compound; symmetry; case; method; remark; energy of substitution [eV]
Cu2ZnSnS4; I-4; Sc substituting for Zn, 1 in 4; HSE06; doubtful: it includes the strain energy of another functional's geometry; -1.12
Ca2Zn4Ga3Si; P-4m2; In substituting for Zn (site 3 of 3), 1 in 12; r2SCAN; -; 0.43
Hf4GeC2P; P-6m2; B substituting for C, 1 in 8; PBEsol; -; 0.92
Ni6SbTe2; #107; Se replacing Te (Se_Te) (8-fold site), 1 out of 8; PBEsol; -; 0.02
iron aluminum silicide (Fe3Al2Si); #164; In replacing Si (In_Si), 1 out of 9; PBEsol; -; 2.79
B2 NiMn; Pm-3m; Rh substituting for Ni, 1 in 16; PBEsol; -; -0.09
ZnMgSi2P4; #82; Be replacing Mg (Be_Mg), 1 out of 5; PBEsol; -; 0.25
ZnTiSiO5; Cc; Sb substituting for Si, 1 in 4; vdW-DF-cx; doubtful: it includes the strain energy of another functional's geometry; 6.71